Calculations on an N dangling bond bonded to two Si and one Ga, close to the interface of Si<sub>3</sub>N<sub>4</sub> on polar GaN faces (1.3 Å into the amorphous Si3N4 from interface 1, the Ga face, (0001), of GaN against Si3N4, Fermi level at the VBM of GaN, against H2 molecules) with HSE (remark: one site in one model; the carrier is trapped on other atoms nearby; not checked against measurements) yield an E<sub>f</sub> from the H-passivated site, q = 0 of 2.24 eV.